Calculated properties

Within DFT (PBEsol), the (100) surface plane of CaSr₂Ba₃ (Cmmm, No. 65) (film thickness 9.9 Å) is found to have a work function Φ of 2.49 eV.
Within rev-vdW-DF2, the (112̄0) surface plane of InCuAgPd₂ (R3m, No. 160) (film thickness 4.3 Å) is found to have a work function Φ of 4.64 eV.
Within r²SCAN+SOC, the (001) surface plane of SrBaGe₃ (Cmcm, No. 63) (film thickness 4.2 Å) is found to have a work function Φ of 2.89 eV.
A sheet of HfZr2NbS8 (C2/m) (2 layers) was studied in rev-vdW-DF2, where its work function Φ equals 5.69 eV.
The (110) surface plane of MoWTaSi₆ (I4mm, No. 107) (film thickness 4.5 Å) was studied in hybrid DFT (HSE06), where its work function Φ equals 4.50 eV.
Within DFT (PBEsol), the (112̄0) surface plane of PdSe (R3m, No. 160) (film thickness 21.2 Å) is found to have a work function Φ of 5.10 eV.
The (100) surface plane of Pd₄Nb (I4/m, No. 87) (film thickness 9.4 Å) was studied in r²SCAN+rVV10, where its work function Φ equals 4.46 eV.
Within hybrid DFT (HSE06), the (110) surface of Ca4Au5In (P4/mmm) (5.0 Å film) is found to have a work function Φ of 2.91 eV.
Within v2-sregTM, the (110) surface of Ti2InAl (P4/mmm) (4.1 Å film) is found to have a work function Φ of 4.13 eV.
Within DFT (r2SCAN), the (010) surface plane of Co₂Sc₇Se₂ (Imm2, No. 44) (film thickness 20.7 Å) is found to have a work function Φ of 3.80 eV.
Within DFT (r2SCAN), the (110) surface plane of Ir₃Ba₂O₈ (C2/m, No. 12) (film thickness 16.7 Å) is found to have a work function Φ of 3.48 eV.
The (110) surface plane of Al₄CuCo₃ (P4/mmm, No. 123) (film thickness 4.0 Å) was studied in hybrid DFT (HSE06), where its work function Φ equals 4.61 eV.
Within hybrid DFT (HSE06), the (100) surface of Mg6AgAl (I4/mmm) (8.9 Å film) is found to have a work function Φ of 3.76 eV.
The (100) surface plane of NiCoFeMn (I4̄m2, No. 119) (film thickness 5.2 Å) was studied in HSEsol, where its work function Φ equals 4.36 eV.
A 2D form of Sn₂NbS₆ was studied in r²SCAN+D3(BJ), where its work function Φ equals 6.12 eV.
A film with its surfaces parallel to the (001) planes of W₆V₅Ta (thickness ≈ 13 Å, indexed as {110} in the underlying cubic cell, Nb substituted for the outermost V) was studied in DFT (PBEsol), where its work function Φ equals 4.78 eV.
A 2D form of SnInTe (R3̄m, No. 166) (2-layer stack) was studied in rev-vdW-DF2, where its work function Φ equals 4.95 eV.
Within DFT (PBEsol), the (001) surface plane of Al₂CoRu₂ (I4/mmm, No. 139) (film thickness 21.1 Å) is found to have a work function Φ of 3.30 eV.
Within optB88-vdW, a film with its surfaces parallel to the (010) planes of Mo₂WNb₃ (~8 Å thick ({100} of the parent tetragonal lattice), outermost Mo replaced by Re) is found to have a work function Φ of 4.13 eV.
Within r²SCAN+SOC, the (110) surface plane of CuY₂Te (Cmcm, No. 63) (film thickness 7.9 Å) is found to have a work function Φ of 2.96 eV.
Within r²SCAN+rVV10, the (10-10) surface of TiAl2 (P63/mmc) (4.4 Å film) is found to have a work function Φ of 4.16 eV.
The (110) surface plane of PdPt₅ (P4/mmm, No. 123) (film thickness 7.8 Å) was studied in DFT-LDA, where its work function Φ equals 5.85 eV.
Within r²SCAN+D3(BJ)-ATM, the (110) surface plane of Ga₃AuSc₄ (P4/mmm, No. 123) (film thickness 9.4 Å) is found to have a work function Φ of 3.96 eV.
Within hybrid DFT (HSE06), the (100) surface plane of Al₃Mn (P4₂/mnm, No. 136) (film thickness 6.2 Å) is found to have a work function Φ of 3.98 eV.